Computed values

Task: estimate the LDA result for bilayer α-In2Se3-type In2S3 with both fourfold sides at the interface, sliding from AcBbA BcCaB to AcBbA CaAbC stacking (under +2% biaxial strain, stacking listed bottom to top, anions in uppercase) (remark: not checked against measurements).
Answer: 2D elastic constant C11 of one layer 74.3 N/m and 2D elastic constant C12 of one layer 27.4 N/m